Computed values

With rev-vdW-DF2, we obtain for Sc-terminated ScSi(010) with O at the transition state for inward diffusion (axes c < a < b, the most weakly bound atom of an adsorbed layer of 5.2 O atoms/nm² (3 per cell), with the others left on the surface, between its most stable site on the surface and that up to 2.15 Å deep) a height of O above the clean surface's top atoms of -0.23 Å, a distance from O to the nearest Sc of 2.05 Å, a distance from O to the nearest Si of 2.06 Å, a distance from O to the nearest other O of the layer of 2.68 Å and a Bader charge of O of -1.47 e.
Calculations on Co/Si-terminated CoSi2(110) with adsorbed CH3N(CH2)CH2CH2N with rev-vdW-DF2 (remark: this method missed its lab check) yield a formation energy (against CH4(g), NH3(g) and H2(g)) of 2.71 eV.
Calculations on an O atom (neighbours Ga at 1.91 Å (which has 4 O), Ga at 1.93 Å (5 O), In at 2.05 Å (5 O); 1.44 Å from the defect) at an O vacancy (charge +2; the missing O was bonded to 1 In and 2 Ga; nearest metals Ga at 1.7 Å, Ga at 2.0 Å, In at 2.5 Å, Ga at 3.0 Å and Ga at 3.0 Å) in In-Ga-O in the amorphous phase (In:Ga at. ratio 1:2) with LAK ΔSCF on r2SCAN geometries (remark: not checked against measurements; a learned potential made the glass; without the cell's charged background, about 0.2 eV higher per unit of positive charge) yield a core-level O 1s binding-energy shift (relative to its element's mean in the defect-free film) of 0.58 eV.
With CCSD(T)//ωB97X-D3(BJ), we obtain for gaseous Rh(Me-amd) (name: (N,N'-dimethylacetamidinato)rhodium) (remark: not checked against measurements; a ground state's spin is unsure) an anion vertical detachment energy of 0.65 eV.
Calculations on an O atom (neighbours Ga at 1.92 Å (which has 5 O), In at 2.13 Å (6 O), In at 2.19 Å (6 O), Zn at 2.36 Å (5 O)) in non-crystalline In–Ga–Zn oxide with [In]:[Ga]:[Zn] = 2:3:1 (defect-free melt-quenched model 5, after rearrangement to a lower-energy configuration, 1 eV broadening, energies calibrated against the measured peak of ZnO) with LAK with a full core hole on r2SCAN geometries (remark: not checked against measurements; a learned potential made the glass) yield a peak cross-section of the O K-edge absorption (1st of 4 peaks) of 1.09 Mb, a peak cross-section of the O K-edge absorption (2nd of 4 peaks) of 0.59 Mb, a peak cross-section of the O K-edge absorption (3rd of 4 peaks) of 0.58 Mb and a peak cross-section of the O K-edge absorption (4th of 4 peaks) of 0.41 Mb.
With r2SCAN on HSE06 geometries, we obtain for Sn on Hf's site next to Sr on Hf's site in monoclinic HfO2 [P21/c] (charge -1, spin 1/2, about C1 symmetry, nucleus: Sr with 7 O at 2.27 to 2.52 Å, part of the defect, 4.45 Å from the atom with the most spin) (remark: this charge is never the stable one; the isotropic part lacks core polarization) an isotropic ⁸⁷Sr hyperfine coupling a of -16.2 MHz and an axial ⁸⁷Sr hyperfine coupling b (A∥ = a + 2b) of -3.72 MHz.
Calculations on a surface Ti atom (bonded to 2 H and 9 Ti; 0.1 Å above the adsorbate-free surface's top heavy atom) beside the adsorbed product of the step H2 → H* + H* (H2 dissociates at a bond to H) on uncovered (0001) face of titanium (surface coverage 0.84 nm⁻²) with r2SCAN on r2SCAN+rVV10 geometries (remark: the product may have lower forms) yield a Bader charge of Ti (ground state) of 0.47 e and a Bader charge of Ti (with the core hole, counting its charge) of -0.27 e.
Calculations on Br + AlH(CH3)2 → HBr + AlH(CH2)(CH3) (abstraction, gas phase) with transition-state theory with Eckart tunneling on ωB97M-V//ωB97X-D3(BJ) (remark: the pair may be trapped as a complex) yield a log10 of the reaction probability per collision (100 °C, high-pressure limit) of -7.3, a log10 of the reaction probability per collision (200 °C, high-pressure limit) of -6.1, a log10 of the reaction probability per collision (300 °C, high-pressure limit) of -5.3 and a log10 of the reaction probability per collision (400 °C, high-pressure limit) of -4.6.
Calculations on hydrogen interstitial (H_i) in amorphous In-Mg oxide with In:Mg = 5:1 (total charge -1, r(H–In) = 1.81 Å, r(H–Mg) = 2.07 Å, r(H···O) = 2.48 Å to the nearest O) with r2SCAN (remark: a learned potential made the glass; this method's wavenumbers just missed their lab check) yield a highest harmonic wavenumber of H of 1577 cm-1 and a Bader charge of H of -0.49 e.
Calculations on a Si atom (bonded to O and 3 C) of intact adsorbed SiMe3(OH) on Ir(111), with a quarter layer of O in fcc hollows (2×2) (coverage 0.98 per nm²) with RPBE ΔSCF on r2SCAN+rVV10 geometries (remark: its lab check passed, but had no case like this) yield a core-level Si 2p3/2 binding energy (from the Fermi level, calibrated to one measured line) of 100.86 eV.
With LAK on r2SCAN geometries, we obtain for an O atom (of a hydroxyl; neighbours Zn at 2.06 Å (which has 4 O), Zn at 2.18 Å (4 O), In at 2.35 Å (6 O); H at 0.969 Å; 0.97 Å from the defect) at an O vacancy holding two H (charge +2; as one H on metal and a hydroxyl; the missing O was bonded to 3 In and 1 Zn; nearest metals In at 2.1 Å, In at 2.3 Å, Zn at 2.3 Å, In at 2.6 Å and Ga at 3.3 Å) in non-crystalline In–Ga–Zn oxide with [In]:[Ga]:[Zn] = 4:1:1 (remark: such values missed their lab check; a learned potential made the glass) a quadrupole coupling C_Q of ¹⁷O of -6.41 MHz and a field-gradient asymmetry η of 0.06.
With r2SCAN, we obtain for a complex of a lithium interstitial defect and gallium on the arsenic site in gallium arsenide (charge -1, C3v symmetry, local vibrational mode: the highest of 3, mainly a stretch of Ga-Li) an isotope shift of the harmonic wavenumber (⁶Li in place of ⁷Li at the defect's Li) of 28.9 cm-1.
With LAK on r2SCAN geometries, we obtain for a Zn atom (bonded to 4 O and 1 H; to 4 O without the defect; 2.16 Å from the defect) at interstitial H (charge -1; as H on metal; nearest metals Ga at 1.5 Å, Zn at 2.2 Å, Ga at 2.7 Å, Ga at 3.2 Å and Zn at 3.7 Å) in amorphous Ga-Zn oxide (Ga:Zn = 2:1) (remark: such values missed their lab check; a learned potential made the glass; usually not the lowest form at this charge) a quadrupole coupling C_Q of ⁶⁷Zn of -18.4 MHz.
With ωB97M-V/SMD//B3LYP-D4, we obtain for the aqueous oxidation of the Si-H bond of Si(GeH3)3-H (a SiGe cluster model) by H2O2 with HCl (3 extra explicit H2O, preassociated etchant at 1 mol/L, concerted oxidation) (remark: this method missed its lab check) an electronic energy of the reactant complex relative to the separated reactants of -24.4 kJ/mol and an electronic energy of the product complex relative to the separated reactants of -453.9 kJ/mol.
Calculations on oxygen vacancy (V_O) in amorphous gallium zinc oxide with Ga:Zn = 1:1 (162-atom model no. 4) with DD-PBE0 + transition-state theory with r2SCAN prefactors (remark: a learned potential made the glass; not checked against measurements; corrected for the glass's own relaxation) yield a log10 of the diffusivity's Arrhenius prefactor in cm²/s (charge +2, 100 to 400 °C) of -1.9.
Calculations on a complex of a hydrogen interstitial defect and substitutional hafnium on the aluminum site in aluminum nitride (charge +1, spin 1/2, about Cs symmetry, nucleus: Al with 4 N at 1.88 to 1.90 Å, 4.06 Å from the atom with the most spin) with r2SCAN on HSE06 geometries (remark: this charge is never the stable one; the isotropic part lacks core polarization) yield an isotropic ²⁷Al hyperfine coupling a of 21.4 MHz and an axial ²⁷Al hyperfine coupling b (A∥ = a + 2b) of 2.24 MHz.
Calculations on substitutional iridium on the zirconium site in baddeleyite (zirconia) (charge +3, spin 2, about C1 symmetry, nucleus: Ir with 6 O at 1.86 to 2.00 Å, part of the defect and with the most spin) with PBEsol on HSE06 geometries (remark: not a gapped ground state in this method) yield a net spin on the atom (in its Voronoi cell) of 1.428 electrons.
Calculations on the etch step (*N)2(*NH)Si(NH2) + HF(g) + H2O(g) → (*N)(*NH)SiF(NH2) + *NH + H2O(g) (HF breaking the Si-N back bond (to *N), with H2O as the proton's relay) on Si3N4 (amorphous, surface NH2: 4.3 nm⁻², surface NH: 4.3 nm⁻²) (Si site, reactant r(Si-N) = 1.71, 1.71, 1.81, 1.85 Å, rupture of the 1.81 Å bond, A_cell = 1.16 nm²) with HSE06-D3(BJ)//r2SCAN+rVV10 (remark: its edge-sharing tetrahedra may be unusually reactive; one patch of a glass that a learned potential made; one site of one small amorphous model; the surface is metastable, as it has a lower form) yield a calculated gap of the thin slab with its surface states (after the step, with any gaseous product gone) of 4.36 eV, a highest occupied level of the slab (after the step, with any gaseous product gone, relative to vacuum) of -5.30 eV and a lowest unoccupied level of the slab (after the step, with any gaseous product gone, relative to vacuum) of -0.94 eV.
With HSE06 on r2SCAN geometries, we obtain for GaAlAs2 (space group P-4m2) with 12.5% of the Ga atoms replaced by Zn (1.4×10²¹ cm⁻³) (atomically ordered alloy, neutral dopants on a regular lattice, r2SCAN cell of the dopant-free crystal, SOC off) (remark: not checked against measurements) an energy of the conduction valley at Γ relative to the band edge (undoped host) of 0.049 eV, a change on doping in the energy of the conduction valley at Γ relative to the band edge of -0.008 eV, an energy of the conduction valley at 0.94 of the way from Γ to M relative to the band edge (undoped host) of 0.254 eV and a change on doping in the energy of the conduction valley at 0.94 of the way from Γ to M relative to the band edge of -0.054 eV.
With r2SCAN on HSE06 geometries, we obtain for Nb on Ga's site in wurtzite GaN [P63mc] (charge 0, spin 1, about C3v symmetry, nucleus: Ga with 4 N at 1.93 to 1.95 Å, 3.24 Å from the atom with the most spin, mean of 6 alike) (remark: the isotropic part lacks core polarization; in a test radical the isotropic part was over 25% off the all-electron value) an isotropic ⁶⁹Ga hyperfine coupling a of 63.0 MHz and an axial ⁶⁹Ga hyperfine coupling b (A∥ = a + 2b) of 1.83 MHz.
With PBEsol (partly with r2SCAN force constants) + T-matrix and Boltzmann transport, we obtain for substitutional cobalt on the zinc site in zinc oxide (charge state 0, 3 unpaired spins, defect concentration 1e20 cm⁻³, at 300 K in the relaxation time approximation) (remark: the same calculation in r2SCAN missed its lab check; leaves out scattering by the defect's spin or reorientation; the change in the bonds probably reaches beyond the atoms calculated; sensitive to a small gap between the defect's levels) a phonon frequency (below which 50% of the heat is carried) of 2.1 THz and a phonon mean free path (below which 50% of the heat is carried) of 130 nm.
Calculations on the ligand transfer F* + Al(NMe2)3 → NMe2* + AlF(NMe2)2, which hands NMe2 to a top Li atom (originally bonded to 5 F) on (100) facet of LiF (1.18 nm² surface cell) with HSE06-D3(BJ)//r2SCAN+rVV10 (remark: not checked against measurements; a surface atom is also pulled from its site) yield a reaction energy (from the separated reactants to the adsorbed products, before desorption) of 0.22 eV.
Calculations on NaCl-type MgO with 2 Zn substituted for Mg per 16 formula units (one quasi-random cell, stress-free, space group Fmmm, pseudocubic axes a ≤ b ≤ c) with r2SCAN+rVV10 (remark: not checked against measurements) yield a lattice constant a of 4.196 Å, a lattice constant b of 4.197 Å, a lattice constant c of 4.197 Å and a volume per formula unit of 18.47 Å³.
With rev-vdW-DF2, we obtain for the reaction Al(CH3)3* → Al(CH3)2* + CH3* on Al/Ir-terminated IrAl(110) precovered with 2.9 CH2CHCH2 per nm² (1.02 nm² cell) (remark: this method missed its lab check on clean surfaces' barriers; a bond is so stretched that an adsorbate may be little more than its pieces; an adsorbed state may be short-lived; it may split as it lands; no saddle, as the path falls straight to the products) an energy of the proposed path's top above the adsorbed reactant of 0.11 eV.